Task: estimate the r²SCAN on HSE06 geometries result for a pair made of a N dopant on an O site and a vacancy on the O sublattice (NO–VO) in monoclinic hafnium(IV) oxide (space group P2_1/c) (charge 0, spin 1/2, on the O site with 4 Hf at a mean 2.20 Å and the O site with 3 Hf at a mean 2.08 Å, about C1 symmetry, nucleus: O with 4 Hf at 2.15 to 2.28 Å, 6.05 Å from the atom with the most spin).
Answer: nuclear quadrupole coupling constant of ¹⁷O -0.94 MHz and atomic spin population (Voronoi partitioning) 0.008 electrons